Calculated properties

compound; system; theory; remark; quadrupole coupling C_Q of ⁷¹Ga [MHz]; field-gradient asymmetry η
a-InGaZnO4; "Ga atom (bonded to 5 O; 3.49 Å from the defect) at interstitial H (charge -1; as a hydroxyl; nearest metals Zn at 2.2 Å, Zn at 2.3 Å, Ga at 2.4 Å, In at 2.7 Å and In at 3.0 Å)"; DFT-r2SCAN; "such values missed their lab check; a learned potential made the glass; it may ionize in a larger cell; metals trap two of the electrons, and in HSE06 such forms are almost never as stable as charge +1; includes a lasting rearrangement of the glass"; 15.7; 0.53